DFT results

| crystal | space group | case | theory | remark | result |
|---|---|---|---|---|---|
| ZnInSn | F-43m | (110) surface, 9.3 Å film | HSE06 hybrid DFT | doubtful | density of states within about 0.2 eV of the Fermi level 0.407 states/eV per atom |
| Hf3Te2 | I4/mmm | Cu substituting for Hf (13-fold site), 1 in 15 | DFT-LDA | - | density of states within about 0.4 eV of the Fermi level 0.614 states/eV per atom |
| VSi2 | P3212 | Bi substituting for V, 1 in 9 | DFT (PBEsol) | - | density of states within about 0.4 eV of the Fermi level 0.432 states/eV per atom |
| VTi<sub>3</sub>Zr<sub>2</sub>C<sub>6</sub> | P4/mmm | Ta on the Ti site (site 2 of 2), 1 in 12 | AM05 | doubtful: it includes the strain energy of another functional's geometry | substitution energy -0.16 eV |